HfO2(-111) (monoclinic, hydroxylated, 2.3 terminal OH nm⁻² + 2.3 bridging OH nm⁻²), Cl atom (in Cl5W; bonded to W; Cl-W 2.32 Å; one of 2 alike) of reacted WCl6 (split into Cl5W (on Hf and O) and Cl (on Hf)), coverage 0.76 per nm² by PBEsol ΔSCF on r²SCAN+rVV10 geometries (remark: its lab check passed, but had no case like this; other products may be lower; less sure, as electrons probably drifted into a level that the hole pulls down) -> core-level Cl 2p3/2 binding energy (from the vacuum level of the adsorbate-free surface, calibrated to one measured line) 203.78 eV
clean hexagonal La2O3(0001), Cl atom (bonded to 2 La of the surface) of reacted SiH2Cl2 (split into ClH2Si (on La and O) and Cl (on La)), coverage 0.83 per nm² by r²SCAN ΔSCF on r²SCAN+rVV10 geometries (remark: its lab check passed, but had no case like this; other products may be lower; a little less sure, as it converged slowly) -> core-level Cl 2p3/2 binding energy (from the vacuum level of the adsorbate-free surface, calibrated to one measured line) 202.41 eV
bare Si(111) reconstructed 2×2 with adatoms and rest atoms, Cl atom (bonded to Si of the surface) of reacted BCl3 (split into BCl2 (on Si) and Cl (on Si)), coverage 0.65 per nm² by r²SCAN ΔSCF on r²SCAN+rVV10 geometries (remark: its lab check passed, but had no case like this; the real surface's full reconstruction is left out; other products may be lower) -> core-level Cl 2p3/2 binding energy (from the vacuum level of the adsorbate-free surface, calibrated to one measured line) 204.02 eV
(010)-oriented β-Ga2O3 with a hydroxylated surface (terminal OH: 5.8 × 10¹⁴ cm⁻², bridging OH: 5.8 × 10¹⁴ cm⁻²), Cl atom (in AlCl2; bonded to Al, and to Ga of the surface; accepting an H bond from O) of the adsorbed product of the step O-H* + AlCl3 → O-AlCl2* + HCl, coverage 0.73 per nm² by PBEsol ΔSCF on r²SCAN+rVV10 geometries (remark: its lab check passed, but had no case like this; the product may have lower forms) -> core-level Cl 2p3/2 binding energy (from the vacuum level of the adsorbate-free surface, calibrated to one measured line) 203.98 eV
(10-10) surface of AlN with one OH group bound to each outermost aluminum atom and one hydrogen atom to each outermost nitrogen atom, Cl atom (in Cl5Si2; bonded to Si; one of 5 alike) of the adsorbed product of the step O-H* + Si2Cl6 → O-Si(SiCl3)Cl2* + HCl (SiCl3 = trichlorosilyl), coverage 1.08 per nm² by HSE06 ΔSCF on r²SCAN+rVV10 geometries (remark: its lab check passed, but had no case like this; the surface is metastable, as it has a lower form; the product may have lower forms) -> core-level Cl 2p3/2 binding energy (from the vacuum level of the adsorbate-free surface, calibrated to one measured line) 204.84 eV
NH-terminated TiN(111) (1 ML of NH on the sites of the next N layer), Cl atom (in BCl2; bonded to B; accepting 2 H bonds from N; one of 2 alike) of the adsorbed product of the step N-H* + BCl3 → N-BCl2* + HCl, coverage 1.08 per nm² by PBEsol ΔSCF on r²SCAN+rVV10 geometries (remark: its lab check passed, but had no case like this; an idealized termination; the product may have lower forms; the hole is probably overscreened in this small cell) -> core-level Cl 2p3/2 binding energy (from the Fermi level, calibrated to one measured line) 200.17 eV
clean (110) surface of tungsten, Cl atom (bonded to Si; one of 2 alike) of intact adsorbed Si2Cl6, coverage 0.88 per nm² by PBEsol ΔSCF on r²SCAN+rVV10 geometries (remark: its lab check passed, but had no case like this; at best metastable, as a reacted form is lower; a charge-transfer final state, so the main line may lie higher) -> core-level Cl 2p3/2 binding energy (from the Fermi level, calibrated to one measured line) 200.45 eV
Si0.5Ge0.5(100)-(2×1) with the dangling bond of every dimer atom saturated by one Cl, Cl atom (bonded to Si of the surface) of reacted ClF3 (split into Cl (on Si) and 3 × F (on Si)), coverage 0.82 per nm² by PBEsol ΔSCF on r²SCAN+rVV10 geometries (remark: one random arrangement of the alloy; other products may be lower) -> core-level Cl 2p3/2 binding energy (from the vacuum level of the adsorbate-free surface, calibrated to one measured line) 205.29 eV